low-density a-InGaZnO4 model with ρ = 4.75 g·cm⁻³, O atom (of a hydroxyl; neighbours Zn at 2.02 Å (which has 4 O), Zn at 2.16 Å (5 O), In at 2.31 Å (3 O); H at 0.966 Å; 0.97 Å from the defect) at interstitial H (charge -1; as a hydroxyl; nearest metals Zn at 2.6 Å, Zn at 2.6 Å, In at 2.7 Å, Ga at 2.8 Å and Ga at 3.1 Å) by LAK ΔSCF on r2SCAN geometries (remark: a learned potential made the glass; metals trap two of the electrons, and in HSE06 such forms are almost never as stable as charge +1; without the cell's charged background, about 0.2 eV higher per unit of positive charge) -> O 1s core-level binding energy shift relative to the O average in the defect-free film 1.23 eV
low-cristobalite SiO2 (101) facet terminated by single silanols at 4.9/nm², O atom (in C4H12NOSi; bonded to C and Si; accepting an H bond from O) of the adsorbed product of the step O-SiMe2(NMe2)* + N2O → O-SiMe(NMe2)(OMe)* + N2 (earlier: SiMe2(NMe2)2 binds at O-H and loses NMe2 as HNMe2), surface concentration Γ = 0.61 nm⁻² by HSE06 ΔSCF on r2SCAN+rVV10 geometries (remark: not checked against measurements; the product may have lower forms) -> O 1s core-level shift with respect to N-bound O in gaseous N2O -3.35 eV
amorphous Ga-Zn oxide (Ga:Zn = 1:5), O atom (neighbours Zn at 1.91 Å (which has 4 O), Zn at 1.95 Å (4 O), Zn at 2.00 Å (4 O), Ga at 2.08 Å (5 O)), defect-free, quenched sample 1 by LAK ΔSCF on r2SCAN geometries (remark: not checked against measurements; a learned potential made the glass) -> O 1s core-level binding energy shift relative to the O average in the defect-free film -0.29 eV
Al2O3 on As-terminated In0.5Ga0.5As(001), O atom (bonded to 4 Al at 1.81 to 2.01 Å; 5.8 Å into the amorphous Al2O3 from the interface) in a stack by HSE06 ΔSCF (remark: atoms' shifts narrowly missed their lab check; one small model of the interface; the alloy is an ordered stand-in) -> O 1s binding energy shift relative to the average inside the amorphous Al2O3 0.62 eV
amorphous Al2O3 with 7.2 OH groups/nm², O atom (bonded to C, and to Al of the surface; accepting an H bond from O) of intact adsorbed acetylacetone (enol), surface concentration Γ = 0.90 nm⁻² by PBEsol ΔSCF on r2SCAN+rVV10 geometries (remark: not checked against measurements; one small patch, and a learned potential made the glass; the surface is metastable, as it has a lower form) -> O 1s binding energy shift relative to O bonded to C in gas-phase acetylacetone 0.64 eV
clean NiSi(010) surface (indexed in Pnma with b as the shortest axis), O atom (bonded to C, and to Si of the surface; accepting an H bond from O) of intact adsorbed acetylacetone (enol), surface concentration Γ = 0.89 nm⁻² by RPBE ΔSCF on r2SCAN+rVV10 geometries (remark: not checked against measurements; the thin slab distorts; the surface is metastable, as it has a lower form) -> core-level O 1s binding-energy shift (relative to O bonded to C in gaseous Hacac, after adding the adsorbate-free surface's work function) -0.28 eV
monoclinic gallium sesquioxide, atom: O with 3 Ga at 1.84 to 1.94 Å, the higher in binding energy of 2 such by r2SCAN ΔSCF (remark: such values missed their lab check) -> O 1s BE shift referenced to the mean over O sites in the pristine host 0.12 eV
bare Ir(111), O atom (bonded to 3 Ir of the surface) of adsorbed atomic O, coverage 0.98 per nm² by RPBE ΔSCF on r2SCAN+rVV10 geometries (remark: not checked against measurements) -> EB(O 1s) + Φ(adsorbate-free surface) − EB(O 1s of O bonded to 2 H in gas-phase H2O) -4.23 eV
monoclinic HfO2(001) slab supported on non-crystalline SiO2, O atom (bonded to 2 Si at 1.69 to 1.70 Å and 1 Hf at 2.33 Å; 0.6 Å into the amorphous SiO2 from the interface) in a stack by HSE06 ΔSCF (remark: atoms' shifts narrowly missed their lab check; one small model of the interface; includes this model's interface dipole) -> O 1s core-level shift (CLS) referenced to the mean binding energy within the m-HfO2 layer 2.11 eV
a-InGaZnO (In:Ga:Zn = 1:1:2), O atom (of those within 4 Å) whose 1s level changes most at an O vacancy (charge +2) by HSE06 ΔSCF on r2SCAN geometries (remark: not checked against measurements; a learned potential made the glass; without the cell's charged background, about 0.2 eV higher per unit of positive charge; some sites aren't minima in HSE06; most sites include a lasting rearrangement of the glass) -> mean shift in O 1s core-electron binding energy (ΔCEBE) across 19 sites, measured from the oxygen average in the defect-free film 0.28 eV, O 1s core-level binding energy shift relative to the O average in the defect-free film (minimum over 19 sites) -0.96 eV, O 1s core-level shift (CLS) from the mean O 1s BE of the defect-free film, maximum across 19 sites 1.14 eV, average O 1s BE shift for the 3 sites with 1 Ga and 3 Zn nearest neighbors (vs. the O mean in the defect-free film) 0.91 eV, site-averaged O 1s CLS in 1 In + 1 Ga + 2 Zn coordination (5 sites, site BE minus mean O BE in the defect-free film) 0.32 eV
bare Co(0001) slab, O atom (bonded to Mo, and to Co of the surface) of intact adsorbed MoO2Cl2, surface concentration Γ = 1.19 nm⁻² by r2SCAN ΔSCF on r2SCAN+rVV10 geometries (remark: not checked against measurements; partly dissociated, with a bond stretched by over 18%; at best metastable, as a reacted form is lower) -> O 1s BE shift (after adding the work function of the surface without adsorbates, reference: O attached to Mo in MoO2Cl2 vapor) -3.36 eV, initial-state contribution to the O 1s core-level shift relative to O bonded to Mo in gas-phase MoO2Cl2, with the work function of the adsorbate-free surface added -0.23 eV, final-state relaxation contribution to the O 1s chemical shift from oxygen bonded to molybdenum in the free MoO2Cl2 molecule, vacuum-referenced by adding the adsorbate-free surface's work function -3.13 eV
amorphous indium zinc oxide with an atomic In:Zn ratio of 1:3, O atom (neighbours Zn at 1.88 Å (which has 4 O), Zn at 2.02 Å (5 O), Zn at 2.06 Å (4 O), In at 2.32 Å (4 O); 3.4 Å from the defect) at an O vacancy (charge 0; the missing O was bonded to 1 In and 3 Zn; nearest metals Zn at 1.7 Å, In at 1.9 Å, Zn at 1.9 Å, Zn at 2.2 Å and Zn at 3.0 Å) by HSE06 ΔSCF on r2SCAN geometries (remark: not checked against measurements; a learned potential made the glass; it may ionize in a larger cell) -> O 1s core-level binding energy shift relative to the O average in the defect-free film -0.89 eV
amorphous Si3N4 surface with 4.3 NH2 and 4.3 NH groups per nm², O atom (bonded to Ru, and to N of the surface) of intact adsorbed RuO4, surface concentration Γ = 0.86 nm⁻² by PBEsol ΔSCF on r2SCAN+rVV10 geometries (remark: not checked against measurements; one small patch, and a learned potential made the glass; the surface is metastable, as it has a lower form; a bond of the surface opens; less sure, as electrons probably drifted into a level that the hole pulls down) -> O 1s core-level shift with respect to Ru-bound O in gaseous RuO4 -3.14 eV
clean (110) surface of GaAs, O atom (in O2; bonded to O, and to As and Ga of the surface) of reacted O3 (split into O2 (on As and Ga) and O (on Ga)), surface concentration Γ = 0.74 nm⁻² by PBEsol ΔSCF on r2SCAN+rVV10 geometries (remark: not checked against measurements; other products may be lower; less sure, as electrons probably drifted into a level that the hole pulls down) -> core-level O 1s binding-energy shift (relative to O bonded to 2 O in gaseous O3) -9.70 eV
wurtzite BeO [P63mc], vacancy of O, charge -2, atom: O with 3 Be at 1.54 to 1.60 Å, 2.9 Å from the defect by HSE06 ΔSCF on r2SCAN geometries (remark: such values missed their lab check) -> O 1s core-level binding energy shift from the defect-free crystal -2.78 eV
amorphous indium gallium oxide with an atomic In:Ga ratio of 1:2, O atom (of a hydroxyl; neighbours Ga at 2.08 Å (which has 6 O), Ga at 2.09 Å (6 O), In at 2.26 Å (4 O); H at 0.969 Å; 0.97 Å from the defect) at interstitial H (charge -1; as a hydroxyl; nearest metals Ga at 2.3 Å, Ga at 2.5 Å, In at 2.7 Å, Ga at 2.9 Å and In at 3.1 Å) by LAK ΔSCF on r2SCAN geometries (remark: a learned potential made the glass; metals trap two of the electrons, and in HSE06 such forms are almost never as stable as charge +1; without the cell's charged background, about 0.2 eV higher per unit of positive charge) -> O 1s core-level binding energy shift relative to the O average in the defect-free film 1.79 eV